Simulation summary

With r2SCAN, we obtain for monoclinic SrNb5Se8 (No. 12) a DOS at the Fermi level of 0.25 per eV per atom. Calculations on hexagonal YPt3Zn2 (No. 191) with r2SCAN yield a DOS at the Fermi level of 0.43 per eV per atom. Calculations on V3ZnC (Cmcm) with r2SCAN yield a DOS at the Fermi level of 0.63 per eV per atom. Calculations on orthorhombic Mg2Ag3Sn2 (No. 71) with r2SCAN yield a DOS at the Fermi level of 0.31 per eV per atom.